Task: estimate the r2SCAN result for NiSi [Pnma] (MnP-type, b < a < c, uniaxial compression along [001], all other stress components relaxed).
Answer: transverse strain perpendicular to the loading direction and to [100] at 10% compressive strain 7.5 %